dehydrated a-SiO₂ (1.4 free OH nm⁻², strained and exposed Si), reaction O-H* + SiMe3(NMe2) → O-SiMe3* + HNMe2 (SiMe3(NMe2) = (dimethylamino)trimethylsilane), cell footprint 1.45 nm², gas pressure set to 10 Pa by transition-state theory on HSE06-D3(BJ)//r2SCAN+rVV10 (remark: r2SCAN+rVV10 missed its lab check on sticking probabilities; one patch of a glass that a learned potential made; the slab has a lower form; with estimated vibrations) => log10 of the net rate per site in s⁻¹, ignoring competing reactions (150 °C) -2.0, log10 of the net rate per site in s⁻¹, ignoring competing reactions (250 °C) 1.1, log10 of the net rate per site in s⁻¹, ignoring competing reactions (350 °C) 1.5, log10 of the net rate per site in s⁻¹, ignoring competing reactions (450 °C) 1.2
β-Si3N4(0001) with 6.0 OH and 6.0 NH per nm², reaction O-H* + MoO2(acac)2 → O-MoO2(acac)* + Hacac (MoO2(acac)2 = bis(acetylacetonato)dioxomolybdenum), 1.50 nm² cell, gas at 10 Pa by transition-state theory on r2SCAN+rVV10 (remark: this method missed its lab check on sticking probabilities; the slab has a lower form) => log10 of the net rate per site in s⁻¹, ignoring competing reactions (150 °C) 3.8, log10 of the net rate per site in s⁻¹, ignoring competing reactions (250 °C) 3.0, log10 of the net rate per site in s⁻¹, ignoring competing reactions (350 °C) 2.0, log10 of the net rate per site in s⁻¹, ignoring competing reactions (450 °C) 1.4